ωB97X-V gives the reactant-side complex (gas-phase ligand exchange, RuHF4 + AlH3 → RuH2F3 + AlH2F) (quartet) an Al-F internuclear distance for the bond formed in going from reactants to products of 1.81 Å and a Mayer bond order of the Al–F bond formed in the reaction of 0.61.

ωB97X-D3(BJ) gives the product complex of the gas-phase ligand exchange InHF2 + AlH3 → InH2F + AlH2F (singlet) an Al-F internuclear distance for the bond formed in going from reactants to products of 1.66 Å and a Mayer bond order of the Al–F bond formed in the reaction of 1.07.

ωB97X-D3(BJ) predicts that the post-reactive complex for NbHF4 + AlH3 → NbH2F3 + AlH2F (ligand exchange, gas phase) (singlet) has an Al-F internuclear distance for the bond formed in going from reactants to products of 1.65 Å and a Mayer bond order of the Al–F bond formed in the reaction of 1.09.

ωB97X-D3(BJ) predicts that Al(CH3)F2 + HF → AlF3 + CH4 (gas-phase protonolysis) has a length of the new aluminum–fluorine bond in the first reaction product of 1.64 Å, an Al-F Mayer BO (bond formed, product 1) of 1.15, a first product's Hirshfeld charge on aluminum of 0.86 e, a H-C distance (new bond, second product) of 1.10 Å and a Mayer bond order (MBO) of the newly formed H–C bond in the second product of 1.00.

ωB97X-D3(BJ) predicts that the post-reactive complex for ReF6 + AlH(CH3)2 → ReHF5 + Al(CH3)2F (ligand exchange, gas phase) (doublet) has an Al-F internuclear distance for the bond formed in going from reactants to products of 1.85 Å and a Mayer bond order of the Al–F bond formed in the reaction of 0.52.

ωB97X-D3(BJ) predicts that the vapor-phase ligand metathesis of Rh(CH3)3F3 with Al(CH3)3 giving Rh(CH3)4F2 and Al(CH3)2F has an Al-F distance (new bond, second product) of 1.67 Å, a Mayer bond order (MBO) of the newly formed Al–F bond in the second product of 1.06 and a Hirshfeld atomic charge of Al in the second reaction product of 0.65 e.